When wurtzite-structure Al0.75Sc0.25N containing 2.08 at.% calcium and 2.08 at.% hafnium relative to total cations (zero stress, one Al34Sc12HfCaN48 special quasirandom structure (SQS), single-domain) is calculated with PBEsol (remark: not checked against measurements), the elastic constant C11 is 298 GPa, the elastic constant C12 is 143 GPa, the elastic constant C13 is 127 GPa, the elastic constant C33 is 217 GPa and the elastic constant C44 is 94 GPa.